Compound; Symmetry; System; Theory; Result
aluminum arsenide; -; (110)-oriented slab, approximately 12 Å thick, with N on the outermost As sites; PBE; "mean distance to the nearest neighbour 2.213 Å; height between the outermost atoms 8.703 Å; distance from a replaced site to the nearest atom of the rest of the film 1.865 Å"
hcp lead; P6₃/mmc; (0001) facet, slab thickness = 14.9 Å; SCAN; density of states within about 0.2 eV of the Fermi level 0.677 states/eV per atom